First-principles data

rev-vdW-DF2 predicts that tetragonal Ti2Mo2Ru (space group #139) (remark: doubtful: it includes the strain energy of another functional's geometry) has a formation energy of -0.42 eV atom⁻¹.

HSE06 gives monoclinic Cu2AlGaSe2Te2 (space group #5) a formation energy of -0.58 eV atom⁻¹.

AM05 predicts that β-Mn3Al9Si (remark: doubtful: it includes the strain energy of another functional's geometry) has a formation energy of -0.30 eV atom⁻¹.

WC gives triclinic Sn4RuP4 (space group #1) (remark: doubtful: it includes the strain energy of another functional's geometry) a formation energy of -0.18 eV atom⁻¹.